Calculated properties

N on O's site next to Sn on In's site in bixbyite In2O3 (Ia-3) (charge 0, on the In site with 6 O at 2.18 Å) was studied in DFT-r2SCAN (remark: such values missed their lab check), where its initial-state EB(defective) − EB(pristine) for O 1s, averaged over 2 atoms 2.3 Å from the defect center equals 0.06 eV, its initial-state EB(defective) − EB(pristine) for O 1s, averaged over 2 atoms 2.5 Å from the defect center equals 0.23 eV, its O 1s binding energy shift relative to defect-free bulk in the initial-state approximation (single atom 3.2 Å from the defect centre) equals 0.29 eV, its O 1s binding energy shift from the defect-free crystal in the initial-state approximation, for one atom 3.4 Å from the defect centre (lower value of 2 site types at this distance) equals -0.22 eV, its O 1s BE shift vs. defect-free bulk in the initial-state approximation (single atom 3.4 Å from the defect centre, higher-valued of 2 environments at this distance) equals -0.12 eV and its O 1s binding energy shift relative to defect-free bulk in the initial-state approximation (single atom 3.5 Å from the defect centre) equals -0.09 eV. Interstitial C in corundum (aluminum(III) oxide) (charge +3, spin 1/2, about C1 symmetry, nucleus: Al with 6 O at 1.75 to 2.17 Å, 2.43 Å from the atom with the most spin) was studied in DFT-HSE06 (remark: a lower, rearranged state exists; the isotropic part lacks core polarization), where its principal ²⁷Al hyperfine coupling of smallest magnitude equals 14.5 MHz, its aluminum-27 A-tensor principal value ranked second by magnitude equals 15.2 MHz and its largest-magnitude principal value of the ²⁷Al hyperfine tensor equals 19.1 MHz. Within optB88-vdW//rev-vdW-DF2, Ni(CO)4 adsorbed on Al/Ni-terminated NiAl(110) precovered with 2.1 C2H5 per nm² (0.94 nm² cell) (remark: the same calculation in rev-vdW-DF2 missed its lab check on clean surfaces; an adsorbed state may be short-lived) is found to have an E_ads (negative if bound) of -1.55 eV. Within DFT-r2SCAN, an O atom (bonded to 2 Ga and 1 Zn; 3.42 Å from the defect) at an O vacancy (charge 0; the missing O was bonded to 2 Ga and 1 Zn; nearest metals Ga at 1.7 Å, Ga at 1.8 Å, Zn at 1.9 Å, Zn at 2.9 Å and Zn at 3.6 Å) in a-InGaZnO4 at a low density of 5.24 g/cm³ (remark: such values missed their lab check; a learned potential made the glass) is found to have a ¹⁷O C_Q of -3.80 MHz and an asymmetry parameter of the nuclear quadrupole interaction of 0.77. the electron-induced breakup of a free Cu(PF3) molecule into atomic copper, the PF3⁺ cation and 2 outgoing electrons was studied in B2GP-PLYP-D3(BJ)//ωB97X-D3(BJ) (remark: not checked against measurements), where its 0 K thermochemical limit for the reaction equals 11.59 eV. An O atom (bonded to 3 In; to 3 In and 1 Zn without the defect; 1.83 Å from the defect) at an O vacancy (charge +2; the missing O was bonded to 3 In; nearest metals In at 2.1 Å, In at 2.2 Å, In at 2.3 Å, In at 3.2 Å and In at 3.3 Å) in amorphous In-Ga-Zn oxide (In:Ga:Zn = 3:1:1) was studied in LAK on r2SCAN geometries (remark: such values missed their lab check; a learned potential made the glass; the sign means little, as η is near 1), where its ¹⁷O C_Q equals -3.79 MHz. Within PBEsol on HSE06 geometries, a Si dangling bond (backed by three O) (charge 0; spin moment 1 μB; 3.3 Å into the amorphous SiO2 from the interface; nearest its centre are Si at 0.0 Å, O at 1.6 Å and O at 1.6 Å) in a stack of SiO2/Si(001) (model 4) (remark: atoms' shifts narrowly missed their lab check; one small model of the interface) is found to have a mean initial-state O 1s core-level shift (CLS) in binding energy due to the defect for 2 atoms at 3.4 Å from its centre of 0.01 eV, a change in initial-state O 1s binding energy caused by the defect at one atom 3.5 Å from its centre of 0.01 eV, a change in initial-state O 1s binding energy caused by the defect at one atom 3.6 Å from its centre of 0.01 eV, a change in initial-state O 1s binding energy caused by the defect at one atom 3.9 Å from its centre of 0.01 eV, a mean initial-state O 1s core-level shift (CLS) in binding energy due to the defect for 2 atoms at 4.0 Å from its centre of 0.00 eV and a change in initial-state O 1s binding energy caused by the defect at one atom 4.1 Å from its centre of 0.02 eV. gaseous Zn(acac)⁺ (singlet, cation of: (acetylacetonato)zinc) was studied in ωB97X-D3(BJ), where its distance between the central Zn atom and a coordinating O atom equals 1.833 Å and its θ(O–Zn–O) equals 113 degrees. wurtzite GaN with 50% Sc on the cation sublattice ((0001) film, -3% biaxial strain, one Ga24Sc24N48 SQS, single-domain) was studied in DFT (LDA) (remark: not checked against measurements), where its e33 equals 1.54 C m⁻², its e31 equals -0.67 C m⁻², its e15 equals -0.37 C m⁻² and its piezoelectric modulus e31,f of a laterally clamped film equals -1.66 C m⁻². gaseous Ta(NtBu)(NMe2)⁻ (doublet, anion of: (tert-butylimido)(dimethylamido)tantalum) was studied in ωB97X-D3(BJ), where its charge on the Ta atom from Hirshfeld population analysis (HPA) equals -0.06 e, its NtBu Hirshfeld charge equals -0.58 e, its net charge on the dimethylamino ligand from Hirshfeld population analysis equals -0.36 e, its integrated spin density on the Ta atom (Hirshfeld partitioning) equals 0.99, its Hirshfeld spin population summed over the atoms of the tert-butylimido (NtBu) ligand equals -0.01 and its spin population (Hirshfeld) on N(CH3)2 equals 0.02. Within scalar-relativistic r2SCAN, the Kr + Sr system (two neutral atoms in free space) (unrestricted formalism, lowest electronic state obtained) is found to have a difference between the numbers of majority- and minority-spin electrons at 0.3 Å of 2, a difference between the numbers of majority- and minority-spin electrons at 0.35 Å of 2, a difference between the numbers of majority- and minority-spin electrons at 0.4 Å of 2, a difference between the numbers of majority- and minority-spin electrons at 0.45 Å of 2, a difference between the numbers of majority- and minority-spin electrons at 0.5 Å of 0.00 and a difference between the numbers of majority- and minority-spin electrons at 0.6 Å of 0.00. An O atom (neighbours Zn at 1.89 Å (which has 4 O), In at 2.06 Å (5 O), In at 2.14 Å (5 O), In at 2.52 Å (6 O); 3.4 Å from the defect) at an O vacancy (charge 0; the missing O was bonded to 2 In, 1 Ga and 1 Zn; nearest metals In at 1.5 Å, In at 1.7 Å, Ga at 2.3 Å, Zn at 2.9 Å and Ga at 3.4 Å) in amorphous In-Ga-Zn oxide (In:Ga:Zn = 3:1:2) was studied in DFT-r2SCAN (remark: not checked against measurements; a learned potential made the glass; includes a lasting rearrangement of the glass; with the core hole its sign may differ), where its initial-state chemical shift of the O 1s binding energy from its mean in the defect-free film equals -0.11 eV and its initial-state O 1s core-level binding energy shift relative to the same atom in the defect-free structure equals 0.56 eV. the reaction Ti(N(CH3)2)2Cl2* + H* → Ti(N(CH3)2)Cl2* + HN(CH3)2* on Al3Ti(110) was studied in non-spin-polarized r2SCAN+rVV10//rev-vdW-DF2 in VASP (remark: the same calculation in rev-vdW-DF2 missed its lab check; these minima needn't be the lowest), where its ETS − E_min, with min the local minimum just before the transition state equals 1.496 eV and its reverse Ea from the product-side minimum next to the TS equals 0.973 eV. Within scalar-relativistic r2SCAN, the Fe + Ta system (two neutral atoms in free space) (unrestricted formalism, lowest electronic state obtained) is found to have a difference between the numbers of majority- and minority-spin electrons at 0.3 Å of 5, a difference between the numbers of majority- and minority-spin electrons at 0.35 Å of 5, a difference between the numbers of majority- and minority-spin electrons at 0.4 Å of 5, a difference between the numbers of majority- and minority-spin electrons at 0.45 Å of 3, a difference between the numbers of majority- and minority-spin electrons at 0.5 Å of 3 and a difference between the numbers of majority- and minority-spin electrons at 0.6 Å of 3. Within PBEsol on HSE06 geometries, C on N's site next to C on N's site in beta-Si3N4 (P63/m) (charge -1, spin 1/2, on the N site with 3 Si at a mean 1.73 Å and the N site with 3 Si at a mean 1.73 Å, about C3h symmetry, nucleus: N with 3 Si at 1.74 Å, 3.0 Å from the atom with the most spin, mean of 2 alike) (remark: this charge is never the stable one) is found to have an isotropic ¹⁴N hfcc of 3.10 MHz, an axial part b of the ¹⁴N hyperfine interaction (A∥ = a_iso + 2b) of 1.55 MHz, a CQ(¹⁴N) of -2.10 MHz and a net unpaired spin inside the atomic Voronoi polyhedron of 0.031 electrons. the gas-phase fragmentation [PdO(OH)]⁺ → [PdO]⁺ + OH was studied in ωB97M-V//ωB97X-D3(BJ) (remark: not checked against measurements; spin-contaminated), where its dissociation energy at 0 K equals 1.47 eV. Within optB88-vdW//rev-vdW-DF2, the reaction Al(CH3CH(CH2)CH3)2(Cp)* → Al(CH3CH(CH2)CH3)(Cp)* + CH3CH(CH2)CH3* on Al-terminated θ-CuAl2(001) (remark: the same calculation in rev-vdW-DF2 missed its lab check) is found to have an activation energy from the adsorbed reactant of 0.29 eV and a transition-state energy relative to the gas-phase reactant of -1.13 eV. Within r2SCAN+rVV10, the band of the N-H stretch of NH bonded to Hf and Si (one mode per cell) at the reacting site after the step N-H* + Hf(NEtMe)4 → N-Hf(NEtMe)3* + HNEtMe on (101)-oriented alpha-cristobalite SiO2 with 4.9 surface NH2 sites per nm² (cell area 1.6 nm²) (remark: not checked against measurements; one of several forms of this termination; the product may have lower forms) is found to have an infrared intensity I⊥ (per cell, field perpendicular to the surface plane) of 1.4 km/mol. Within HSE06-D3(BJ) on r2SCAN+rVV10 geometries, one F atom on free-standing monolayer h-BN with a four-atom hole (one N and its three neighbours) whose 6 rim atoms are replaced by O (at the transition state for permeation) is found to have a net spin moment of 1 Bohr magnetons and a theoretical band gap at Γ for a periodic sheet of 68 atoms of 2.15 eV. Within r2SCAN+rVV10//rev-vdW-DF2, the reaction Ir(C2H4)2(acac)* + O* → Ir(C2H4)2* + CH3C(O)2CHC(CH3)O* on Ir(111) (acac: acetylacetonate) (remark: this method puts whole depositions too far uphill) is found to have a surface reaction energy ΔE, each adsorbate in its own cell of -0.46 eV. a Si dangling bond (backed by three Si) near the interface of HfO2/SiO2 on Si(001) (0.6 Å into the Si from interface 4, the lower (001) face of Si against SiO2, total charge 0, reaction: Si-F + H2O → Si-OH + HF) was studied in r2SCAN + transition-state theory with a kT/h prefactor (remark: one path at one site in one model; not checked against measurements), where its log10(kf/s⁻¹) with zero-point energy correction at 125 °C equals -3.3, its log10(kf/s⁻¹) with zero-point energy correction at 400 °C equals 3.6, its log10(k_rev/s⁻¹) with zero-point energy correction at 125 °C equals 0.4 and its log10(k_rev/s⁻¹) with zero-point energy correction at 400 °C equals 5.8. Within r2SCAN with HSE06 band edges, interstitial W in 4H-carborundum (remark: a lower state may be missing; such peaks were too low in GaN) is found to have a peak emission energy Eem for electron capture at charge +2 (if radiative) of 1.33 eV. Within HSE06 on r2SCAN+rVV10 geometries, polar orthorhombic (Pca21) Hf0.5Zr0.5O2 with Ti on 6.25% of the cation sites (clamped to the polar phase's (001) plane at +2% biaxial strain, in its own lowest orientation, one quasi-random Hf15Zr15Ti2O64 cell) (remark: not checked against measurements) is found to have an energy referenced to the polar Pca21 film of -11.6 meV per formula unit. Within DD-r2SCAN, the Zr vacancy in zircon (ZrSiO4) (global-minimum configuration found for each charge state) (remark: a doubtful state; not checked against measurements) is found to have a (2-/4-) defect level above the top of the valence band of 2.67 eV, a pressure derivative of the (-2/-4) level position above the valence-band maximum of 20 meV/GPa and a shift per unit pressure of the (-2/-4) trap depth measured from the conduction band edge, EC − ET of 7 meV/GPa. One impact of a neutral 35 eV Ar atom on Cl-terminated Si(100)-(2×1) (one Cl per dimer atom) (incident along the normal, on a line that passes 1.91 Å from Si 1.2 Å below the top and 0.14 Å from Si 2.5 Å below the top, slab at 0 K, depths below the host's highest atom, negative above it) was studied in r2SCAN molecular dynamics (remark: one trajectory, not a mean), where its potential energy change at 31.4 fs equals 1.27 eV, its potential energy change at 36.5 fs equals 3.61 eV, its potential energy change at 48.7 fs equals 18.18 eV, its potential energy change at 89.1 fs equals 17.79 eV, its potential energy change at 254.7 fs equals 15.34 eV and its potential energy change at 380.7 fs equals 14.62 eV. Within HISS, an interstitial O2 molecule in amorphous In-Ga oxide (In:Ga = 1:5) (at a site beside a void where it rests at charge 0 as a triplet O2 molecule, with O bonded to no metal, and O bonded to Ga at 2.34 Å, Fermi level at the conduction band minimum, against O2 gas) (remark: a learned potential made the glass; not checked against measurements, and a related check on crystals missed; without dispersion; one site in one model) is found to have a defect formation energy E^f[X^q] for q = 0 of 1.15 eV, a defect formation energy E^f[X^q] for q = -1 of -0.81 eV and a defect formation energy E^f[X^q] for q = -2 of -1.88 eV. Within RPBE ΔSCF on r2SCAN+rVV10 geometries, a C atom (bonded to 3 H and N; one of 6 alike) of intact adsorbed SiH(NMe2)3 on clean (010)-oriented NiSi surface (Pnma convention, b shorter than a and c) (coverage = 0.89/nm2) (remark: not checked against measurements; the thin slab distorts; the surface is metastable, as it has a lower form; at best metastable, as a reacted form is lower; the hole is probably overscreened in this small cell; a charge-transfer final state, so the main line may lie higher) is found to have a C 1s core-level shift (CLS) referenced to C with 3 H and one N as bonded neighbors in the free SiH(NMe2)3 molecule, corrected by adding the work function of the adsorbate-free surface of 0.07 eV. A freestanding 1.24-nm-thick (010)-oriented thin film of orthorhombic titanium disilicide (TiSi2) (Fddd, no. 70) (a < b < c, 18 atomic layers thick, both surfaces Si-terminated, cut 0.72 Å above the next Ti plane) was studied in RPBE on rescaled r2SCAN geometries, where its electronic density of states at the Fermi energy, N(EF) equals 0.484 states/(eV atom). P located at the Σ5 (001) twist grain boundary of bcc Mo (A = 0.99 nm² per solute) was studied in DFT-r2SCAN (remark: not checked against measurements), where its free-surface segregation energy, ΔE_seg^FS, relative to substitutional solute in bulk Mo, for the lowest-energy site on either fracture surface (negative = segregation favored) equals -3.81 eV. the Si-Si cleavage step of a-Si etching by aqueous HF2⁻ (modeled at SiH2-SiH2 in the ring cluster SiH2(SiH2)4) (1 M etchant, 3 more waters treated explicitly, associative channel) was studied in ωB97M-V/C-PCM//B3LYP-D4 (remark: this method missed its lab check; no saddle was found, so a constrained structure stands in for it; in ωB97M-V/SMD it lies below a neighboring minimum, so is no barrier from that side), where its Gibbs free energy of TS2 (Si–Si bond cleavage) relative to the separated reactants at 25 °C equals 78.5 kJ/mol. Within HSE06 + Boltzmann transport with a constant mean free path, orthorhombic Cu1 Ge4 Hf2 (Cmcm, no. 63) (DFT-r2SCAN optimised structure, c0 < a0 < b0) (remark: the same calculation in r2SCAN missed its lab check; so anisotropic that a polycrystal's value can lie far from the mean) is found to have an apparent carrier density 1/(e·abs(⟨RH⟩)) at 295 K of 0.759 ×10²² cm⁻³ and a Hall mobility per nm of mean free path at 295 K of 3.69 cm²/Vs. hexagonal BaZrSe3 (P63/mmc) (r2SCAN structure) was studied in LAK + Boltzmann transport with a constant mean free path (remark: the same calculation in r2SCAN missed its lab check; without dispersion, so weakly bound layers or chains may lie too far apart; its Fermi surface is small, so slight doping could change this greatly; it has a gap, or nearly one, in some functional, so may be no metal; the mean Hall coefficient's sign depends on the scattering that is assumed; may not be converged), where its low-field Hall coefficient R0 for H ∥ a at T = 295 K equals -3140 ×10⁻¹⁰ m³/C, its low-field ordinary RH (295 K, H ∥ c) equals -4100 ×10⁻¹⁰ m³/C and its 295 K ordinary Hall coeff. (low field, avg. over directions, − for electrons, + for holes) equals -3460 ×10⁻¹⁰ m³/C.